Simulation summary

InGaZnO4 with an amorphous structure, O atom (bonded to 2 In, 1 Ga and 1 Zn; to 1 In, 1 Ga and 1 Zn without the defect; 2.78 Å from the defect) at an O vacancy holding two H (charge 0; as two H on metals; the missing O was bonded to 3 In and 1 Zn; nearest metals In at 2.1 Å, In at 2.3 Å, Zn at 2.3 Å, In at 2.4 Å and Zn at 2.9 Å)
functional: r²SCAN
remark: not checked against measurements; a learned potential made the glass; includes a lasting rearrangement of the glass; with the core hole its sign may differ
initial-state chemical shift of the O 1s binding energy from its mean in the defect-free film: -0.11 eV
initial-state contribution to the O 1s binding energy shift, referenced to the same atom with no defect present: -0.16 eV

*Al(CH3)Br2 → *Al(CH3)Br + *Br on the Al/Sc-terminated Al3Sc(111) facet
functional: RPBE//rev-vdW-DF2
remark: this method puts whole depositions too far uphill
reaction energy with each species adsorbed separately: -0.22 eV

MoSi2 (molybdenum disilicide) in #139, P substituting for Si at the (110) stacking fault, rigid-body shift (1/4)[1-11]
functional: r²SCAN
Bader charge of P at the site nearest the fault plane: -0.78 e
d_NN(P), site closest to fault plane: 2.525 Å
Bader charge of P far from the fault: -0.76 e
P nearest-neighbour distance far from the fault plane: 2.552 Å
relaxation volume Ω_rel in the bulk-like region distant from the fault: -0.6 Å^3

gas-phase dissociation BMeBr⁺ → BBr + CH3⁺
functional: ωB97M-V//ωB97X-D3(BJ)
remark: not checked against measurements
dissociation energy (T = 0 K): 6.05 eV

H3PO4-facilitated water attack on cluster-modeled SiO2 (Si(OSiH3)2(OH)-OSiH3) with Si-O bond rupture in an aqueous medium, with 3 extra explicit water molecules and 1 M etchant, via an associative route
functional: ωB97M-V/C-PCM//B3LYP-D4
remark: this method missed its lab check
Gibbs free energy barrier at 25 °C (largest rise from the reactants or any preceding minimum): 68.7 kJ mol⁻¹
log₁₀(k_TST/s⁻¹) per bond (25 °C, [etchant] = 1 M): 0.8

CdI2-type cobalt bromide
functional: r2SCAN+rVV10//rev-vdW-DF2
remark: not checked against measurements; open d shells are described poorly without a U
Δ_fG at T = 200 °C, harmonic, referenced to Co(s) + Br2(g) at p(Br2) = 1 bar: -0.614 eV per atom
Δ_fG at T = 300 °C, harmonic, referenced to Co(s) + Br2(g) at p(Br2) = 1 bar: -0.566 eV per atom
Δ_fG at T = 400 °C, harmonic, referenced to Co(s) + Br2(g) at p(Br2) = 1 bar: -0.518 eV per atom

the gas-phase dissociative ionization e⁻ + SiMe2(NHtBu) → SiMe(NHtBu) + CH3⁺ + 2 e⁻
functional: PBE0-D3(BJ)//ωB97X-D3(BJ)
remark: not checked against measurements
thermodynamic energy threshold E_thr at 0 K: 12.13 eV

bixbyite In2O3 in Ia-3, Mg on In's site, charge +1, spin 1, on the In site with 6 O at a mean 2.19 Å, about C1 symmetry, nucleus: In with 5 O at 2.08 to 2.20 Å, 2.53 Å from the atom with the most spin
functional: DD-PBE0 on HSE06 geometries
remark: a lower, rearranged state exists
C_Q(¹¹⁵In): -137 MHz
Voronoi atomic spin population ρ: -0.006 electrons

amorphous ternary oxide containing gallium and zinc in a mole ratio of 5 to 1, Ga atom (neighbours O at 1.86, 1.92, 1.92, 2.04 and 2.13 Å; nearest metal Zn at 3.02 Å; 4.85 Å from the defect) at an O vacancy (charge +1; the missing O was bonded to 3 Ga; nearest metals Ga at 1.6 Å, Ga at 2.7 Å, Ga at 2.8 Å, Ga at 3.1 Å and Ga at 3.4 Å)
functional: r²SCAN
remark: a learned potential made the glass; this form is never the stable one in HSE06
local s spin magnetization inside the PAW sphere: 0.004 electrons
p-orbital spin population in the atom's PAW sphere: 0.002 electrons
d component of the site-projected spin magnetisation (PAW sphere): 0.001 electrons

the reaction MoH2Cp2* → MoH2(cyclo[CCHCHCHCH])(Cp)* + H* on Mo(110) precovered with 4.6 H per nm², 1.75 nm² cell
functional: r2SCAN+rVV10//rev-vdW-DF2
remark: the same calculation in rev-vdW-DF2 missed its lab check on clean surfaces' barriers
E_TS − E_IS, with the adsorbed reactant as initial state: 0.96 eV
transition-state level on the energy profile, with the gas-phase reactant as zero: -3.96 eV

bare Ru(0001), reaction Ru(tmm)(CO)3 → Ru(tmm)(CO)3* (between the inhibitors; Ru(tmm)(CO)3 = tricarbonyl(trimethylenemethane)ruthenium) at a full inhibitor layer of ethanol (bound by EtOH → C2H5O* + ½ H2; 5.7 per nm²), less one molecule per cell,, 1.57 nm² cell
functional: rev-vdW-DF2//r2SCAN+rVV10
remark: not checked against measurements; the inhibitors move aside, over an unknown barrier
reaction energy to the adsorbed products, relative to the separated reactants: -1.45 eV

Si (001) (2×1 phase, H-capped elsewhere), band of the rock of SiH2 bonded to Cl and Sn (one mode per cell) at the reacting site after the step SiH2Cl2(g) → SiH2Cl* + Cl* (at the two atoms of one dimer (bare Si and bare Sn)), simulation cell of 2.4 nm²
functional: r2SCAN+rVV10
remark: not checked against measurements; this method's intensities are noisy on Si and Ge, and weak ones by twofold or more; the product may have lower forms
IR intensity per cell with the field normal to the surface: 0.0 km/mol

hydroxylated wurtzite ZnO(0001), with 5.6 bridging OH per nm², etch step *Zn + *OH + HBr(g) → *Zn-Br + H2O(g) (HBr turning OH into H2O), 1.08 nm² cell
functional: rev-vdW-DF2//r2SCAN+rVV10
remark: not checked against measurements; a better way to the gas may need less; no saddle was found; the polar slab has an unscreened field
overall activation energy (maximum energy rise from any state to any later state, desorption included): 1.04 eV

N_O defect in a-In-Ga-Zn-O with a cation ratio of In:Ga:Zn = 1:1:2, relative to half a molecule each of N2 and O2, electron chemical potential at the CBM, O site with original nearest neighbours Ga at 1.79, 1.85 Å and Zn at 1.94 Å
functional: HSE06 (relaxed in HSE06)
remark: a learned potential made the glass; not checked against measurements, and a related check on crystals missed; one site in one model
defect formation energy, q = +1: 5.34 eV
defect formation energy, q = 0: 4.65 eV
defect formation energy, q = -1: 3.50 eV

dissociative electron attachment to gas-phase ZrOCl yielding ZrO⁻ + Cl
functional: r2SCAN-D4//ωB97X-D3(BJ)
remark: not checked against measurements
thermodynamic energy threshold E_thr at 0 K: 3.88 eV

amorphous SiO2 surface with F at an areal density of 4.1 atoms/nm², Hf atom (in C4H12HfO4; bonded to 4 O, and to O of the surface) of reacted Hf(OMe)4 (split into C3H9HfO3 (on O) and CH3O (on Si)), surface coverage 0.69 nm⁻²
functional: PBEsol ΔSCF on r2SCAN+rVV10 geometries
remark: not checked against measurements; one small patch, and a learned potential made the glass; the surface is metastable, as it has a lower form; other products may be lower; less sure for a transition metal in a compound
core-level Hf 4f7/2 binding-energy shift (relative to Hf bonded to 4 O in gaseous Hf(OMe)4): 0.44 eV

YNi3Ga2 in #191, geometry optimized at the r²SCAN level
functional: HSE06
Fermi velocity averaged over the Fermi surface: 6.37 ×10⁵ m/s

amorphous oxide with a metal composition of In:Ga:Zn = 1:1:4, O atom (bonded to 1 In, 1 Ga and 2 Zn; 3.09 Å from the defect) at interstitial H (charge -1; as H on metal; nearest metals In at 1.8 Å, In at 2.0 Å, Zn at 3.0 Å, Zn at 3.0 Å and Zn at 3.2 Å)
functional: HSE06 on r2SCAN geometries
remark: such values missed their lab check; a learned potential made the glass; usually not the lowest form at this charge; includes a lasting rearrangement of the glass
¹⁷O QCC (C_Q): 3.24 MHz

wurtzite AlN in P63mc, Ge on Al's site next to a vacancy of Al, charge -2, atom: Ge with 4 N at 1.79 to 1.92 Å, part of the defect
functional: PBEsol ΔSCF on r2SCAN geometries
remark: such values missed their lab check
Ge 2p core-level binding energy shift relative to substitutional Ge on the Al site in charge state +1: -1.67 eV

alpha-germanium, substitutional Se atom, at the measured lattice, charge +2, atom: Se with 4 Ge at 2.59 to 2.60 Å, part of the defect
functional: r2SCAN ΔSCF
remark: such values missed their lab check, which had only other elements; one k-point can split like atoms by about 0.3 eV
initial-state contribution to the Se 3d core-level shift relative to substitutional Se on the Ge site in charge state 0: 0.86 eV

α-PdCl2(110), reaction Pd* + CO(g) → Pd(CO)* at a top Pd atom (originally bonded to 4 Cl), 1.55 nm² cell
functional: HSE06-D3(BJ)//r2SCAN+rVV10
remark: not checked against measurements
ligand uptake energy (negative = exothermic): -0.03 eV

amorphous Si3N4 film surface with NH2 and NH site densities of 4.3 and 4.3 nm⁻², respectively, reaction Mo(CO)6 → Mo(CO)5* + CO at a full inhibitor layer of benzenethiol (bound by PhSH + NH2* → C6H5S* + NH3; 3.4 per nm²), less one molecule per cell,, supercell area of 1.16 nm²
functional: HSE06-D3(BJ)//r2SCAN+rVV10
remark: not checked against measurements; its edge-sharing tetrahedra may be unusually reactive; one patch of a glass that a learned potential made; the slab has a lower form
reaction energy to the adsorbed products, relative to the separated reactants: 0.00 eV
ΔE_rxn (separated reactants → separated products): 0.13 eV

4H-silicon carbide, O-O pair (O_C–O_C), 4H host, -1 charge state, spin-1/2 center on two hexagonal C sites, symmetry close to C1
functional: DD-PBE0 on HSE06 geometries
total carbon spin population: 0.28 electrons
total oxygen spin population: 0.03 electrons
total silicon spin population: 0.68 electrons

SiO2 on Si0.75Ge0.25(001) strained to the silicon lattice, Si dangling bond (backed by two Si and one Ge, a model of the Pb1 centre) near the interface, 1.0 Å into the Si0.75Ge0.25 from interface 1, total charge 0, reaction: Si-H + HF → Si-F + H2
functional: RPBE
remark: one path at one site in one model; the reactants have a lower arrangement; the products have a lower arrangement; not checked against measurements
reaction energy: 0.18 eV

free-standing (0001) film of 4 cation layers cut from hexagonal (P-3m1) La2O3, indices referred to a 3.9 × 3.9 × 6.1 Å cell, in-plane lattice parameters optimized, as-cut areas used, clean surfaces
functional: one-shot HSE06 on r2SCAN+rVV10 orbitals and geometries
remark: not checked against measurements; the k-mesh can miss a band edge
ionisation energy I (mean of top and bottom faces): 6.75 eV
electron affinity averaged over both surfaces: 0.94 eV
computed bandgap (counting any surface states): 5.80 eV

initially bare Cu(110), after adsorbing 5.6 I per nm², removal of one surface atom as CuI(g), 0.72 nm² cell
functional: r2SCAN+rVV10
remark: not checked against measurements; an upper bound
E_removal (easiest site found, any ligands from the surface): 4.49 eV

gas-phase ion-pair dissociation e⁻ + TaCl4 → TaCl3⁺ + Cl⁻ + e⁻
functional: PBE0-D3(BJ)//ωB97X-D3(BJ)
remark: not checked against measurements
thermodynamic energy threshold E_thr at 0 K: 8.40 eV

elementary step SiCl2F2* → SiClF2* + Cl* over the silicon-terminated (021) facet of C49-phase TiSi2 (axis convention a < c < b)
functional: optB88-vdW//rev-vdW-DF2
remark: the same calculation in rev-vdW-DF2 missed its lab check; the saddle is mainly another motion than the bond's breaking
E_TS − E_IS, with the adsorbed reactant as initial state: 0.52 eV
transition-state level on the energy profile, with the gas-phase reactant as zero: 0.13 eV

gas-phase silylation TiCpCl3 + Si2H6 → Ti(SiH3)CpCl2 + SiH3Cl
functional: ωB97M-V//ωB97X-D3(BJ)
remark: not checked against measurements
heat of reaction ΔH at 298 K: 34.1 kJ mol⁻¹
reaction Gibbs energy Δ_rG at 100 °C and 1 bar: 39.8 kJ mol⁻¹
reaction Gibbs energy Δ_rG at 200 °C and 1 bar: 41.8 kJ mol⁻¹
reaction Gibbs energy Δ_rG at 300 °C and 1 bar: 43.9 kJ mol⁻¹
reaction Gibbs energy Δ_rG at 400 °C and 1 bar: 46.1 kJ mol⁻¹

aqueous conversion of [Ca(H3SiO4)(H2O)6]⁺ (capped octahedral, singlet, ligand bound by 1 O, protonated at O ×3) to [Ca(H3SiO4)(H2O)7]⁺ (dodecahedral, singlet, ligand bound by 1 O, protonated at O ×3), balanced by liquid water; ligand, in any protonation state: silicate
functional: ωB97M-V/SMD//B3LYP-D4 with 12 explicit outer waters and a learned potential's vibrations
remark: not checked against measurements; unsure by about 10 kJ/mol
ΔG° at 25 °C: 7.0 kJ mol⁻¹

reaction GeFI3(g) + e⁻ → GeFI2(g) + I⁻(g)
functional: ωB97M-V//ωB97X-D3(BJ)
remark: not checked against measurements
thermodynamic energy threshold E_thr at 0 K: -0.62 eV

surface reaction Al(N(CH3)2)3(ads) + IrCl(CO)3(ads) → Al(N(CH3)2)3Cl(ads) + Ir(CO)3(ads) on Al/Ir-terminated IrAl(110)
functional: harmonic transition-state theory on rev-vdW-DF2
remark: this method missed its lab check on barriers; a much lower path may exist
log10 of the forward rate coefficient in s⁻¹ per surface site at 200 °C, for unit coverages of the reactants: -2.2
log10 of the forward rate coefficient in s⁻¹ per surface site at 300 °C, for unit coverages of the reactants: 0.2
log10 of the forward rate coefficient in s⁻¹ per surface site at 400 °C, for unit coverages of the reactants: 1.8
log10 of the reverse rate coefficient in s⁻¹ per surface site at 300 °C, for unit coverages of the reacting species: -2.4